At the r2SCAN meta-GGA level, intermetallic ZnAl₄ (R3̄m, rhombohedral) shows a compression modulus of 92 GPa. At the r2SCAN meta-GGA level, intermetallic Ba₂AuZn₆Ga (C2/m, monoclinic) shows an interband contribution to ε_2 at 0.5 eV of 62, an interband contribution to ε_2 at 0.75 eV of 46, an interband contribution to ε_2 at 1 eV of 40, an interband contribution to ε_2 at 1.25 eV of 33, an interband contribution to ε_2 at 1.5 eV of 32 and an interband contribution to ε_2 at 2 eV of 21. According to r2SCAN+U, lithium iron iridium oxide (Li₄FeIrO₆) (C2, monoclinic) has a closest Ir–O contact distance of 1.94 Å, a closest Fe–O contact distance of 2.01 Å and a closest Li–O contact distance of 2.04 Å. At the r2SCAN meta-GGA level, ordered RuSe₀.₅S₁.₅ (P2₁, monoclinic) shows a mean Bader effective charge Q_B of Ru of 0.60 e, a mean Bader effective charge Q_B of Se of -0.08 e and a mean Bader effective charge Q_B of S of -0.38 e. According to r2SCAN meta-GGA, SrTmCuSe3 (Cmcm) has an electron band mass of 0.58 mₑ. According to r2SCAN+rVV10, ordered YTe₀.₅Se₀.₅ (R3m, rhombohedral) has a reflectivity (450 nm) of 21 %, a reflectivity (550 nm) of 35 %, a reflectivity (633 nm) of 60 % and a reflectivity (650 nm) of 61 %. According to r2SCAN shifted to the HSE06 gap, In3HfF9 (Cc) has a n (λ = 589 nm, E at 39° to c) of 1.65, a n(589 nm) at 21° from the a axis of 1.83 and a n (E ∥ b, λ = 589 nm) of 2.01. At the r2SCAN meta-GGA level, Nd3NbO7 (Cmcm) shows an energy offset between the first and second valence bands of 0.07 eV.